PBEsol+D3(BJ) predicts that In6Te3Se2S (space group P3m1) has a formation energy per atom of -0.35 eV atom⁻¹. GGA-PBEsol gives C40 tantalum digermanide a formation energy per atom of -0.32 eV atom⁻¹.